Simulation summary

At the DFT (r2SCAN) level, a neutral Si vacancy (site 4 of 8) in Hf2TiNbSi8 (Pm) (24-atom cell) shows an electronic DOS in a window of about ±0.4 eV centered on the Fermi energy of 0.285 states/eV per atom.
At the DFT (r2SCAN) level, the (11-20) surface of Ta3VN4 (P-6m2) (7.2 Å film) (remark: doubtful) shows a mean NN distance of 2.089 Å, a z_max − z_min of the slab's atomic positions of 5.730 Å and a shortest interatomic distance of 1.954 Å.
According to SevenNet-0 (machine-learned potential), a (100) slab of tetragonal HfAgZn (P4/nmm, no. 129) (7.8 Å thick film) has a γ_surf of 1.35 J/m².
At the B3PW91 level, orthorhombic WCl3Br (Immm, no. 71) (remark: doubtful) shows a calculated max. energy gap near EF of 1.480 eV.
At the DFT (LDA) level, a (110) slab of tetragonal V5Se4 (I4/m, no. 87) (19.5 Å thick film) shows a workfunction of 4.05 eV.
At the DFT (r2SCAN) level, a neutral Hf vacancy in cubic ScHfPtPd (F-43m, no. 216) (32-atom supercell) shows an average outward displacement of the defect's nearest neighbors of 0.282 Å and a max. displacement of host atoms of 0.286 Å.
According to DFT (r2SCAN), Be substituting for Si in 2H-SiC (P63mc) (1 in 24) has a lattice constant a of 3.069 Å, a c of 5.055 Å, a ⟨d⟩ from the doped site to its 4 NNs of 1.901 Å and a volume change per atom of -0.255 %.
At the DFT-PBEsol level, a (110) slab of MnCu2Al Heusler alloy (8.3 Å thick film) shows a mean NN distance of 2.517 Å, a z_max − z_min of the slab's atomic positions of 6.364 Å and a shortest interatomic distance of 2.506 Å.
According to DFT (r2SCAN), orthorhombic TiAu4Zn3 (Cmmm, no. 65) has a reflectivity at 589 nm of 61.73 %, an index of refraction n for 589 nm light of 2.786, an imaginary refractive index (589 nm) of 3.845, an index of refraction n for 193 nm light of 1.165 and an imaginary refractive index (193 nm) of 1.825.
At the PET-OMat-S (machine-learned potential) level, vanadium on the Sc site in trigonal Sc2C (P-3m1, no. 164) (1 of 18 replaced) shows a substitutional energy of 0.49 eV.
At the BEEF-vdW level, hexagonal Ca3RhGa3Ge2 (P-62m, no. 189) shows an electronic DOS in a window of about ±0.2 eV centered on the Fermi energy of 0.576 states/eV per atom.
At the DFT-PBEsol level, a neutral Ga vacancy (site 3 of 3) in tetragonal In4Ga3AlSe8 (P-42m, no. 111) (32-atom cell, chemical potentials of the pure elements) shows an E_form of 2.83 eV.
According to hybrid DFT (HSE06), Ta3NbSe3S3 (Pm) has a volume of 19.0 Å3/atom.
According to hybrid DFT (HSE06), neutral N at an interstitial site in rhombohedral Ca2PtNi3 (R-3m, no. 166) (24-atom supercell) has an electronic DOS in a window of about ±0.4 eV centered on the Fermi energy of 0.380 states/eV per atom.
According to PBEsol+DMFT, a (110) slab of tetragonal TaRu3Al2 (P4/mmm, no. 123) (6.5 Å thick film) has a long-time d-shell moment in the paramagnet (maximum over sites) of 0.162 μ_B, a largest instantaneous d-shell moment m_inst of 1.479 μ_B and a mass enhancement m*/m of 1.147.
At the HSE06+D3(BJ) level, monoclinic In7GaSe6S2 (Pm, no. 6) shows a calculated max. energy gap near EF of 1.365 eV and a calculated energy separation between the highest filled and lowest empty states of 1.365 eV.
According to hybrid DFT (HSE06), a (100) slab of tetragonal Pb4SnTe5 (I4/mmm, no. 139) (9.1 Å thick film) has an ionisation energy of 4.80 eV.
According to rMS-RPBEl, a (11-20) slab of trigonal CdZn3Se2Te2 (P3m1, no. 156) (10.5 Å thick film) has an electron affinity of 3.60 eV.
According to r2SCAN+SOC, rhombohedral Mg4Au2In (R-3m, no. 166) has an electronic DOS in a window of about ±0.2 eV centered on the Fermi energy of 0.327 states/eV per atom.
According to hybrid DFT (HSE06), monoclinic CaMnGe2O7 (C2, no. 5) has a lattice constant a of 6.785 Å, a b-axis lattice constant of 8.272 Å and a c of 4.694 Å.
At the PET-MAD-S 1.6+D3(BJ) (machine-learned potential) level, Sc2In2Al2GaN7 (Cm) shows a highest Gamma-point phonon wavenumber of the calculated cell of 709.2 cm-1.
At the HSE12s level, tetragonal U2O2Te (I4/mmm, no. 139) shows a maximum local spin moment of 2.060 μ_B.
At the DFT (r2SCAN) level, Lu substituting for Sc in Ca2ScPd3As4 (P-4m2) (1 in 4) shows an electronic DOS in a window of about ±0.4 eV centered on the Fermi energy of 0.365 states/eV per atom.
At the DFT-PBEsol level, Ge2SnN4 (R3m) shows a bulk modulus B0 of 205 GPa.
At the HISS level, a (100) slab of tetragonal YPt5Al2 (I4/mmm, no. 139) (10.2 Å thick film) shows an electronic DOS in a window of about ±0.2 eV centered on the Fermi energy of 0.303 states/eV per atom.
According to r2SCAN+SOC, Na on the Au site in A15 Ta3Au (1 of 8 replaced) has a substitutional energy of 4.14 eV.
At the DFT-PBEsol level, a (010) slab of orthorhombic Mg2YNi (Cmcm, no. 63) (9.9 Å thick film) shows an electronic DOS in a window of about ±0.2 eV centered on the Fermi energy of 0.643 states/eV per atom.
According to DFT-PBEsol, a (11-20) slab of trigonal Mg2CdHgSe4 (P3m1, no. 156) (6.4 Å thick film) has an ionisation energy of 5.80 eV.
According to hybrid DFT (HSE06), a (001) slab of orthorhombic Mg4YAg (Pmma, no. 51) (15.3 Å thick film) (remark: doubtful: it includes the strain energy of another functional's geometry) has a γ_surf of 0.98 J/m².
At the PET-OMAD-S+D3(BJ) (machine-learned potential) level, a (010) slab of orthorhombic TiPdSi (Pnma, no. 62) (7.5 Å thick film) shows a γ_surf of 3.24 J/m².
At the WC level, a (001) slab of tetragonal Ca4Mg (P-42_1c, no. 114) (15.4 Å thick film) shows a calculated band gap of 0.00 eV.
At the hybrid DFT (HSE06) level, the (10-11) surface of WN2 (P6422) (15.8 Å film) (remark: doubtful: it includes the strain energy of another functional's geometry) shows a γ_surf of 1.68 J/m².